r2SCAN+rVV10 run on HgCd3Te4 (I-42m) finished: incompressibility = 43 GPa
r2SCAN run on SrZn2O3 (Immm) finished: largest principal value of the r2SCAN BTE lattice thermal conductivity tensor at 300 K = 5.00 W m-1 K-1, κ_L(isotopically pure)/κ_L(natural) − 1 (r2SCAN, 300 K) = 0.6 %
r2SCAN run on 1:2 ordered perovskite Ba3MgTa2O9 finished: κ_L along a at 300 K (BTE, r2SCAN) = 6.40 W m-1 K-1, lattice contribution to the thermal conductivity along b at 300 K (Boltzmann transport, r2SCAN meta-GGA) = 6.40 W m-1 K-1, c-axis phonon thermal conductivity κ_ph at T = 300 K (Boltzmann transport equation, r²SCAN meta-GGA) = 5.55 W m-1 K-1, r2SCAN BTE mean free path Λ_50 at 50% thermal conductivity accumulation at 300 K = 28.1 nm, direction-averaged phonon thermal conductivity of the isotopically pure crystal at 300 K from the Boltzmann transport equation with r2SCAN = 6.15 W m-1 K-1, relative weight of four-phonon processes in the scattering of heat-conducting phonons at 300 K (r2SCAN Boltzmann transport) = 5.0 %
r2SCAN+rVV10 run on CdAl4Sb4S (Cm) finished: modulus of rigidity = 29 GPa, Young's modulus = 74 GPa
r2SCAN run on GeTe (Pnma) finished: calculated E_g (direct) = 0.65 eV
Boltzmann equation in r2SCAN+rVV10 run on Sc2S3 (Fddd) finished: relative coherence contribution to the lattice thermal conductivity at 300 K (dispersion-corrected r2SCAN) = 6.41 %, highest-to-lowest directional ratio of lattice thermal conductivity κ_l at 300 K obtained by solving the BTE with r2SCAN force constants = 1.08, minimum principal component of κ_ph(300 K) from the BTE at the r²SCAN level = 5.65 W m-1 K-1, r2SCAN+vdW average phonon linewidth-to-frequency ratio at 300 K = 1.1 %, κ_l,avg (300 K, phonon BTE, r2SCAN) = 5.88 W m-1 K-1
DD-r2SCANH with spin-orbit coupling run on zircon-type LuVO4 (I4_1/amd) finished: difference between the lowest direct and fundamental band gaps (E_dir − E_g) in DD-r2SCANH = 0.00 eV
r2SCAN+rVV10 run on AgHg2AlS4 (I-4) finished: crystallographic density D_x = 5.95 g cm⁻³, decomposition energy ΔE_d (compound minus competing phases) = 32 meV atom⁻¹, cohesive energy per atom = 3.13 eV/atom